Computed values

* orthorhombic Li₂Fe₃VO₈ in Imm2, #44: r²SCAN+U ρ 4.20 g/cm^3, energy relative to the most stable decomposition products 57 meV atom⁻¹
* monoclinic CsGaCl₄ in Cc, #9: optB86b-vdW ρ 3.08 g/cm^3, energy relative to the most stable decomposition products 9 meV atom⁻¹